At the r2SCAN+rVV10 + harmonic transition-state theory on rescaled rev-vdW-DF2 geometries and vibrations level, inward diffusion of O at the Ru/Si-terminated CsCl-type RuSi(110) surface (the most weakly bound atom of an adsorbed layer of 5.5 O atoms/nm² (4 per cell), with the others left on the surface, from its most stable site on the surface to that 2.15 to 4.3 Å deep) (remark: not checked against measurements; the layer reconstructs the surface, and other reconstructions may be lower) shows a log10 of the rate constant in s⁻¹ (200 °C) of -32.8, a log10 of the rate constant in s⁻¹ (300 °C) of -24.8 and a log10 of the rate constant in s⁻¹ (400 °C) of -19.2.